Simulation summary

| crystal | space group | system | method | remark | result |
|---|---|---|---|---|---|
| ordered In$_{0.2}$Ga$_{0.8}$P$_{0.4}$Sb$_{0.6}$ | R3m | - | PET-OMat-S (machine-learned potential) | - | minimum optical phonon frequency ω$_{min}$ at the Γ point (imaginary modes negative) 32.27 cm⁻¹ |
| HfZrO4 | P-4m2 | +2% biaxial strain in the (001) plane | WC | - | cell volume per atom 11.4 Å³ per atom |
| K$_2$MnO$_3$ (potassium manganese oxide) | Cmcm | - | PBE+U | - | cell volume per atom 16.0 Å³ per atom |
| Al₂GaInN₆Sc₂ | #5 | 43% unlike-species pairs, C2 ordering | PET-OMat-S (machine-learned potential) | - | formation energy -0.93 eV/atom |
| ordered W$_{0.5}$Mo$_{0.5}$HfS$_{2.5}$Se$_{1.5}$ | Pm | - | r2SCAN meta-GGA | doubtful: it includes the strain energy of another functional's geometry | formation energy -1.04 eV/atom |
| TaRuCoAl intermetallic | P4mm | - | DFT (PBEsol) | - | DOS near E$_F$ (about ±0.2 eV) 0.571 states/eV per atom; ⟨v$_F$⟩ 3.277 10⁵ m/s; G$_{Hill}$ 95.43 GPa; Hill-averaged Young's modulus 250.9 GPa; stiffness matrix element C11 328.8 GPa; stiffness matrix element C12 188.5 GPa |
| HfWO5 | Pm | - | DFT (PBEsol) | - | computed smallest direct gap 0.683 eV |
| Bi$_2$S$_3$ (bismuth sulfide) | Pnma | at the lattice parameters of Bi$_2$Se$_3$ | SCAN | - | reciprocal of the direction-averaged inverse hole effective mass 1.067 mₑ |
| Al$_4$HfZrC$_5$ (aluminum hafnium zirconium carbide) | R3m | - | SevenNet-l3i5 (machine-learned potential) | - | cell volume per atom 12.1 Å³ per atom |
| In6P5As | Cm | -1% uniaxial strain along [001] | DFT (PBEsol) | - | a-axis lattice constant 7.221 Å; b-axis lattice constant 12.57 Å; c-axis lattice parameter 7.157 Å; density 4.967 g/cm3; mean nearest-neighbour (NN) spacing 2.541 Å; minimum first-shell coordination distance d$_{min}$ of As 2.603 Å |
| Nb$_3$Te$_4$ (niobium telluride) | P6$_3$/m | +1% isotropic strain within the (0001) plane | SevenNet-l3i5 (machine-learned potential) | - | energy relative to the unstrained structure 1.076 meV/atom; mean in-plane stress σ$_∥$ (positive = tensile) 0.643 GPa |
| Pb$_3$ZrNb$_2$O$_9$ (lead zirconium niobium oxide) | Cm | - | r2SCAN meta-GGA | - | DOS near E$_F$ (about ±0.4 eV) 0.298 states/eV per atom |
| lacunar spinel Mo$_4$AlS$_8$ | F$\bar{4}$3m | - | DFT-LDA | doubtful: the average over energy may be far from the value at the Fermi level itself, and can even change the other way | DOS near E$_F$ (about ±0.4 eV) 0.371 states/eV per atom |
| B2 CoFe | Pm$\bar{3}$m | - | SevenNet-l3i5 (machine-learned potential) | - | longitudinal wave speed c$_L$ in a polycrystal 3.729 km/s; polycrystalline transverse sound velocity 2.081 km/s; Debye temperature from elastic constants 305.8 K |
| wurtzite InSb | - | -1% isotropic strain within the (0001) plane | DFT (PBEsol) | - | energy relative to the unstrained structure 2.457 meV/atom; mean in-plane stress σ$_∥$ (positive = tensile) -0.984 GPa |
| ZrSn$_2$S$_6$ (zirconium tin sulfide) | - | 2D sheet | DFT (PBE) | - | mean nearest-neighbour (NN) spacing 2.580 Å; height difference Δz between the highest and lowest atoms 2.973 Å; a-axis lattice constant 3.688 Å; b-axis lattice constant 19.33 Å; average distance from the Zr site to its 6 nearest neighbors 2.591 Å |
| CuLi$_2$Sb (copper lithium antimonide) | Fm$\bar{3}$m | at the lattice parameters of NaLi$_2$Sb | DFT (PBEsol) | - | DOS near E$_F$ (about ±0.2 eV) 0.398 states/eV per atom; ⟨v$_F$⟩ 5.517 10⁵ m/s; maximum local spin moment 0.000 Bohr magnetons |
| InCuAu2Sn2 | Immm | - | DFT (PBEsol) | - | a-axis lattice constant 3.391 Å; b-axis lattice constant 4.319 Å; c-axis lattice parameter 16.24 Å; density 11.30 g/cm3; mean nearest-neighbour (NN) spacing 2.768 Å |
| ordered PbTe$_{0.75}$Se$_{0.25}$ | Pm$\bar{3}$m | +1% axial strain in the [110] direction | DFT (PBEsol) | - | energy relative to the unstrained structure 0.386 meV/atom; uniaxial stress σ (positive in tension) 0.443 GPa |
| TiNbVSi$_6$ (titanium niobium vanadium silicide) | P2 | - | DFT (PBEsol) | - | DOS near E$_F$ (about ±0.2 eV) 0.297 states/eV per atom |
| ordered Ga$_{0.5}$Al$_{0.5}$N | Pmc2$_1$ | -2% axial strain in the [010] direction | HSE06 hybrid DFT | - | computed smallest direct gap 4.406 eV |
| NiAg intermetallic | P$\bar{6}$m2 | - | DFT-LDA | - | total density of states (TDOS) at E$_F$ 0.888 states/eV per atom; ⟨v$_F$⟩ 3.277 10⁵ m/s |
| CrTi$_2$TaC$_4$ (chromium titanium tantalum carbide) | Cmmm | - | MACE-MPA-0 (machine-learned potential) | - | cell volume per atom 9.9 Å³ per atom |
| TaCrC$_2$ (tantalum chromium carbide) | P$\bar{6}$m2 | - | DFT (PBE) | - | a-axis lattice constant 3.576 Å; c-axis lattice parameter 4.221 Å; density 9.126 g/cm3; mean nearest-neighbour (NN) spacing 2.065 Å; minimum first-shell coordination distance d$_{min}$ of Ta 2.065 Å; first-shell Ta bond distance (max.) 2.111 Å |